| formula | symmetry | functional | remark | result |
|---|---|---|---|---|
| Ti2AgZn | #123 | r²SCAN | - | zz component of the Ti electric-field-gradient tensor in its principal axis system 2.04 ×10²¹ V/m²; asymmetry parameter η of the Ti EFG tensor 0.00; absolute value of the nuclear quadrupole coupling constant of titanium 12.2 MHz; highest pure quadrupole resonance frequency of titanium 2.61 MHz; zz component of the Ag electric-field-gradient tensor in its principal axis system -6.31 ×10²¹ V/m²; asymmetry parameter η of the Ag EFG tensor 0.00 |
| CaMg4In15 | #123 | r²SCAN | - | Fermi-level density of states 0.40 per eV per atom |
| Rb2TbErSe4 | P2/m | r2SCAN+rVV10 | 4f levels left out | energy above the ground-state hull 1 meV/atom; ρ 5.65 g cm⁻³ |
| Sc2Mg2Ag3 | R-3m | r²SCAN | - | real relative permittivity (n² − k²) at 633 nm -6.2; Im(ε) at 633 nm 13 |
| Sr2Cu3GaSn4 | #115 | r²SCAN | - | ρ 6.65 g cm⁻³ |
| W3GaAl3Ge2 | C2 | r²SCAN | - | mean imaginary part of the interband dielectric function from 800 to 2500 nm 18 |
| Sc2HfRu3Si3 | Amm2 | r²SCAN | - | modulus of the Ru atomic spin moment with SO coupling 0.15 Bohr magnetons; net spin moment μ_S from a spin-orbit calculation 0.10 μB per formula unit |
| Ca3CuGa3Sn2 | #189 | r²SCAN | - | DOS at E_F with SOC 0.23 per eV per atom |
| C10H14Br2ClN | #2 | r2SCAN+rVV10 | - | effective mass of electrons along the crystallographic a axis 1.7 m_e; electron effective mass perpendicular to the ac plane 21 m_e |
| Li3Mn2PaSe6 | #12 | HSE06 | - | theoretical lowest direct bandgap 2.25 eV; theoretical E_g^SOC 2.03 eV |
| MnSc2TiO6 | P21/c | r2SCAN+U | - | largest on-site spin moment (sphere-integrated) 4.06 Bohr magnetons; energy difference E_non-AM − E_AM between the most stable non-altermagnetic and altermagnetic orders -1.5 meV per magnetic atom |
| Tl2ZrI2Cl4 | #12 | r2SCAN+rVV10 | - | E_form -1.52 eV/atom |